Simulation summary

Calculations on the In_{Pt} defect (6-fold site) in Pt2ZrSe3Te3 (Cm) (25% In) with rev-vdW-DF2 yield a lattice parameter a of 13.72 angstrom, a lattice constant b of 3.901 angstrom, a cell length c of 8.727 angstrom, an avg. dopant–NN distance (6 neighbors) of 2.884 angstrom and an atomic volume change ΔΩ/Ω0 of 3.216 %.